Simulation summary

HSE06 run on Al2 As1 Ga1 P2 (space group P3m1) finished: formation energy = -0.63 eV/atom